| crystal | space group | case | functional | remark | result |
|---|---|---|---|---|---|
| NbTaCS (010) surface | Imm2, no. 44 | 9.5 Å film | PBEsol | - | computed band gap 0.0 eV |
| MoZrSe2Te2 | Pm, no. 6 | - | r2SCAN+rVV10 | - | near-Fermi-level density of states (DOS, window half-width ≈ 0.2 eV) 0.534 states/eV per atom |
| SnGe3Si2N8 | Pm, no. 6 | neutral Sn_Ge (site 1 of 3), 42-atom cell, from the pure elements | PBEsol | - | formation energy 0.8 eV |
| PbGe3 (11-20) surface | P3m1, no. 156 | 10.5 Å film | PBE+D3 | doubtful: it includes the strain energy of another functional's geometry | specific surface energy 0.6 J/m2 |